Calculated properties

OH-terminated amorphous HfO₂ (6.7 OH nm⁻²), reaction O-[C4H12NSi]* + MoCl5 → O-MoCl4* + [C4H12NSi]Cl at a full inhibitor layer of bis(dimethylamino)dimethylsilane (bound by SiMe2(NMe2)2 + H* → SiC4H12N* + C2H7N; 1.7 per nm²), less one molecule per cell,, surface cell area 1.19 nm², p = 10 Pa by transition-state theory on r²SCAN+rVV10 (remark: not checked against measurements; its electronic state is in doubt; one patch of a glass that a learned potential made; with estimated vibrations) → common logarithm of the net per-site reaction rate in s⁻¹ at 250 °C, competition from other reactions ignored -1.1, common logarithm of the net per-site reaction rate in s⁻¹ at 400 °C, competition from other reactions ignored -1.3, common logarithm of the net per-site reaction rate in s⁻¹ at 550 °C, competition from other reactions ignored -1.4